{"compound": "cubic Ir", "space_group": "Fm-3m, #225", "system": "freestanding 1.11 nm (111) film, 5-atomic-layer slab, ordered O adsorption on the top side at a coverage of 7.8 × 10¹⁴ atoms/cm², conduction along [10-1] at 300 K", "method": "RPBE on rescaled r2SCAN geometries", "remark": "not checked against measurements", "ballistic conductance per width (Fermi level shifted by -0.2 eV) [G₀/nm]": 20.5, "ballistic conductance per width (Fermi level shifted by -0.1 eV) [G₀/nm]": 20.8, "ballistic conductance per width (Fermi level shifted by +0.1 eV) [G₀/nm]": 19.5, "ballistic conductance per width (Fermi level shifted by +0.2 eV) [G₀/nm]": 17.8}
{"compound": "cubic Mo", "space_group": "Im-3m, #229", "system": "freestanding 0.67 nm (110) film, 3-atomic-layer slab, ordered N adsorption on the top side at a coverage of 7.1 × 10¹⁴ atoms/cm², conduction along [001] at 300 K", "method": "r²SCAN", "remark": "not checked against measurements", "ballistic conductance per width (Fermi level shifted by -0.2 eV) [G₀/nm]": 8.64, "ballistic conductance per width (Fermi level shifted by -0.1 eV) [G₀/nm]": 8.26, "ballistic conductance per width (Fermi level shifted by +0.1 eV) [G₀/nm]": 7.82, "ballistic conductance per width (Fermi level shifted by +0.2 eV) [G₀/nm]": 7.46}
{"compound": "cubic Pt", "space_group": "Fm-3m, #225", "system": "freestanding 1.13 nm (111) film, 5-layer slab at 300 K, current in the [1-21] direction", "method": "PBEsol", "remark": "not checked against measurements", "ballistic conductance per width [G₀/nm]": 27.4, "ballistic conductance per cross-sectional area [×10¹⁵ S/m²]": 1.88, "ratio to the bulk's ballistic conductance per area": 0.867, "ratio to the bulk's conductivity (at the same constant relaxation time)": 0.699}
{"compound": "cubic CoSi", "space_group": "P213, #198", "system": "freestanding 0.62 nm (110) film, 12-atomic-layer slab, Si-terminated on both sides, each cut 0.58 Å above the next Co/Si layer, transport along [001] at 300 K", "method": "PBEsol on rescaled r2SCAN geometries", "remark": "not checked against measurements; functionals differ widely on its moments", "ballistic conductance per width (Fermi level shifted by -0.2 eV) [G₀/nm]": 2.16, "ballistic conductance per width (Fermi level shifted by -0.1 eV) [G₀/nm]": 3.41, "ballistic conductance per width (Fermi level shifted by +0.1 eV) [G₀/nm]": 3.32, "ballistic conductance per width (Fermi level shifted by +0.2 eV) [G₀/nm]": 3.40}
{"compound": "cubic Rh", "space_group": "Fm-3m, #225", "system": "freestanding 1.76 nm (111) film, 8-atomic-layer slab, ordered F adsorption on the top side at a coverage of 8 × 10¹⁴ atoms/cm², conduction along [10-1] at 300 K", "method": "r²SCAN", "remark": "not checked against measurements", "ballistic conductance per width [G₀/nm]": 36.1, "ballistic conductance per cross-sectional area [×10¹⁵ S/m²]": 1.59, "ratio to the bulk's ballistic conductance per area": 0.688, "ratio to the bulk's conductivity (at the same constant relaxation time)": 0.479}
{"compound": "RuAl", "space_group": "Pm-3m", "system": "free-standing 0.78 nm thick (111) film, 9 atomic layers, both faces Al-terminated, with 6.5 O atoms/nm² adsorbed in an ordered layer on the top face, 300 K, current along [10-1]", "method": "r²SCAN", "remark": "not checked against measurements", "ballistic conductance per width (Fermi level shifted by -0.2 eV) [G₀/nm]": 4.18, "ballistic conductance per width (Fermi level shifted by -0.1 eV) [G₀/nm]": 4.10, "ballistic conductance per width (Fermi level shifted by +0.1 eV) [G₀/nm]": 4.53, "ballistic conductance per width (Fermi level shifted by +0.2 eV) [G₀/nm]": 5.15}
{"compound": "hexagonal Ru", "space_group": "P63/mmc, #194", "system": "freestanding 0.7 nm (10-10) film, 6-atomic-layer slab, Ru termination on both sides, each cut 0.78 Å above the adjacent layer, 300 K, current ∥ [0001]", "method": "r²SCAN", "remark": "not checked against measurements; magnetic here, unlike the bulk, perhaps spuriously; functionals differ widely on its moments", "ballistic conductance per width [G₀/nm]": 10.3, "ballistic conductance per cross-sectional area [×10¹⁵ S/m²]": 1.13, "ratio to the bulk's ballistic conductance per area": 0.674, "ratio to the bulk's conductivity (at the same constant relaxation time)": 0.371, "share of the ballistic conductance in the majority spin channel [%]": 52}
{"compound": "CoSi2", "space_group": "Fm-3m", "system": "free-standing 0.44 nm thick (100) film, 3 atomic layers, both faces Si-terminated, 300 K, current along [011]", "method": "r²SCAN", "remark": "not checked against measurements", "ballistic conductance per width (Fermi level shifted by -0.2 eV) [G₀/nm]": 7.85, "ballistic conductance per width (Fermi level shifted by -0.1 eV) [G₀/nm]": 7.48, "ballistic conductance per width (Fermi level shifted by +0.1 eV) [G₀/nm]": 8.00, "ballistic conductance per width (Fermi level shifted by +0.2 eV) [G₀/nm]": 8.00}